Calculated properties

With DFT-PBEsol, we obtain for tetragonal Mo5Si3 in I4/mcm a density of states within about 0.4 eV of the Fermi level of 0.625 states/eV per atom.

Calculations on hexagonal AlC$_{4}$CrTi$_{6}$ in P-6m2, hexagonal ((0001) in-plane biaxial strain of +1%, no out-of-plane cell relaxation) with DFT-PBEsol yield a density of states within about 0.4 eV of the Fermi level of 0.462 states/eV per atom, a spin polarisation near the Fermi level of 3.91 % and a largest spin moment on one atom of 2.627 μB.

With DFT-r2SCAN, we obtain for trigonal ReMoWS$_{9}$ (rhenium molybdenum tungsten sulfide) in P3m1, trigonal (remark: doubtful) a density of states within about 0.4 eV of the Fermi level of 0.457 states/eV per atom.

With PBE+D3(BJ), we obtain for Sb3B5N8 in P3m1 (on the lattice of Al3B5N8) a density of states within about 0.4 eV of the Fermi level of 0.114 states/eV per atom.

With DFT-PBEsol, we obtain for Bi in P4/nmm a density of states within about 0.4 eV of the Fermi level of 0.568 states/eV per atom.

With DFT-PBE, we obtain for rhombohedral intermetallic Ti$_{3}$TaCo$_{12}$ in R-3m, rhombohedral a density of states within about 0.4 eV of the Fermi level of 1.170 states/eV per atom.

With DFT-PBEsol, we obtain for monoclinic C$_{5}$Ge$_{3}$Si$_{4}$Sn$_{4}$ in Pm, monoclinic (-1.5% (100) biaxial strain) a density of states within about 0.4 eV of the Fermi level of 0.159 states/eV per atom and a mean in-plane stress, positive in tension of -3.634 GPa.

With PBE+D3(BJ), we obtain for TiPt3SSe7 in P3m1 (-2.4% biaxial strain in the (11-20) plane) a density of states within about 0.4 eV of the Fermi level of 0.301 states/eV per atom, a spin polarisation near the Fermi level of 11.58 %, a largest spin moment on one atom of 0.145 μB, an energy relative to the unstrained cell of 9.176 meV/atom and a mean in-plane stress, positive in tension of -3.195 GPa.

Calculations on W3ZrSe8 in Pmm2 (+1% uniaxial strain along [001]) with PBE+D3(BJ) yield a density of states within about 0.4 eV of the Fermi level of 0.313 states/eV per atom, an energy relative to the unstrained cell of 0.948 meV/atom and a uniaxial stress, positive in tension of 1.587 GPa.

With r²SCAN+rVV10, we obtain for InB5P6 in Amm2 a density of states within about 0.4 eV of the Fermi level of 0.086 states/eV per atom.

With DFT (LDA), we obtain for ScB5As6 in Amm2 a density of states within about 0.4 eV of the Fermi level of 0.345 states/eV per atom.

With SCAN, we obtain for rhombohedral HfNb$_{5}$N$_{6}$ (hafnium niobium nitride) in R32, rhombohedral a density of states within about 0.4 eV of the Fermi level of 0.269 states/eV per atom.

Calculations on monoclinic Ti$_{5}$S$_{8}$ (titanium sulfide) in C2/m, monoclinic (+1.2% (001) biaxial strain) with DFT-PBE yield a density of states within about 0.4 eV of the Fermi level of 0.605 states/eV per atom, an energy relative to the unstrained cell of 2.625 meV/atom and a mean in-plane stress, positive in tension of 1.695 GPa.

Calculations on rhombohedral intermetallic NbWAl$_{10}$ in R-3, rhombohedral with DFT-r2SCAN yield a density of states within about 0.4 eV of the Fermi level of 0.197 states/eV per atom.

Calculations on TaMoSe4 in P-3m1 (+0.75% biaxial strain in the (0001) plane) with DFT-PBE (remark: doubtful) yield a density of states within about 0.4 eV of the Fermi level of 0.348 states/eV per atom.

With vdW-DF-C09, we obtain for hexagonal Fe$_{6}$Ge$_{3}$LuSi$_{3}$ in P-6m2, hexagonal a density of states within about 0.4 eV of the Fermi level of 0.825 states/eV per atom, a spin polarisation near the Fermi level of -45.04 % and a largest spin moment on one atom of 1.150 μB.